When hexagonal Laves phase GdOs2 is calculated with r2SCAN, the J_s is 1.43 T and the spin polarisation P(E_F) is 14 %. When it is measured, the saturation moment per atom is 2.23 μB (MgZn2 type, 0 K).
When Sc12Ni6Al (Im-3) is calculated with r2SCAN, the J_s is 0.071 T and the spin polarisation P(E_F) is -23 %.
When RbNiCrF6 (P312, trigonal) is calculated with r2SCAN+U, the J_s is 0.080 T.
When VRh2Zn (Fm-3m) is calculated with r2SCAN, the J_s is 0.20 T and the spin polarisation P(E_F) is 65 %.
We ran r2SCAN on Ce2PuTaN6 (P21/c, monoclinic) and found that its J_s is 0.26 T.
When Cu3B2P2O9(HPO4)(OH)2 (Cc, monoclinic) is calculated with r2SCAN+U, the J_s is 0.047 T.
When CaAg7F12 (Immm) is calculated with r2SCAN, the J_s is 0.037 T and the spin polarisation P(E_F) is 1 %.
We ran r2SCAN on Ba3LaCd4 (P4/mmm, tetragonal) and found that its J_s is 0.011 T and its spin polarisation P(E_F) is -2 %.
When Ti5Ru (P63/mmc) is calculated with r2SCAN, the J_s is 0.18 T and the spin polarisation P(E_F) is -17 %.
When AmSiF7 (P21, monoclinic) is calculated with r2SCAN, the J_s is 0.59 T.
We ran r2SCAN+rVV10 on Ba2NiPd (R3m, rhombohedral) and found that its J_s is 0.012 T and its spin polarisation P(E_F) is -47 %.
When Hf2TaFe (P4/mmm, tetragonal) is calculated with r2SCAN, the J_s is 0.083 T and the spin polarisation P(E_F) is 5 %.